DFT results

elementary step SiH2I2* → SiHI2* + H* on NiSi(111) (Ni/Si termination, PF3 precoverage 2.6 nm⁻²), simulation cell of 1.16 nm² in the surface plane / harmonic transition-state theory on RPBE//rev-vdW-DF2 (remark: an adsorbed state may be short-lived; the barrier may be too high, as the path starts above the reactants' lowest state; the layer rearranges into a higher form than its reference, and a lower one may exist) / log10 of the reverse rate constant in s⁻¹ at 300 °C, per site at unit coverages -3.6
reaction Ru(dmbd)(CO)3* → Ru(dmbd)(CO)2* + CO* on Ru(10-15), dmbd: 2,3-dimethylbutadiene / harmonic transition-state theory on RPBE//rev-vdW-DF2 (remark: a bond is so stretched that an adsorbate may be little more than its pieces; an earlier saddle may be higher; it probably has a faster way to split) / log10 of the reverse rate constant in s⁻¹ at 300 °C, per site at unit coverages 1.0